Calculated properties

Q: What does GFN1-xTB (tight binding) give for a sheet of PbTe (remark: without LO-TO splitting)?
A: The highest-frequency Γ mode without LO–TO splitting is 179 cm-1.

Task: estimate the r2SCAN result for tetragonal Ge1 Ni3 O5 (P4/nmm, #129).
Answer: magnetic moment 0.00 μ_B/atom

Task: estimate the LDA result for delta′-Ti2N (biaxially strained by -3% in the (001) plane).
Answer: DOS within ~0.2 eV of EF 0.355 states/eV per atom, energy relative to the unstrained structure 39.17 meV per atom and average in-plane stress (tensile positive) -18.63 GPa

Q: What does rSCAN give for a 2D sheet of Br6 Cr1 Fe1 (isotropic in-plane strain of +0.8%) (remark: not the ground state)?
A: The magnetic moment is 1.00 μ_B/atom.